Calculated properties

Within DFT-r2SCAN, Pr12Re5C15 [P-62m] is found to have a N(E_F) including spin-orbit coupling of 0.21 per eV per atom.

Bi2SeS2 [Immm] was studied in r2SCAN+rVV10, where its electron band mass equals 0.19 m₀.

C10H16I2N4S2Zn [P-1] was studied in r2SCAN+rVV10, where its average Bader charge of N equals -1.32 e, its average Bader charge of H equals 0.08 e, its average Bader charge of Zn equals 1.03 e, its average Bader charge of C equals 0.37 e, its average Bader charge of S equals 0.18 e and its average Bader charge of I equals -0.57 e.

Within r2SCAN+rVV10, RbNaHg2Br6 [R-3] is found to have an E above hull of 47 meV atom⁻¹, a cohesive energy E_c of 2.29 eV per atom, a D_calc of 4.60 g/cm³ and a SOC-corrected formation energy of -1.047 eV per atom.